First-principles data

Mo3V4 (R-3m, No. 166), Va_{V}^{×} center (site 2 of 2), 28-atom supercell by HSE06 hybrid DFT => density of states within about 0.4 eV of the Fermi level 0.782 states/eV per atom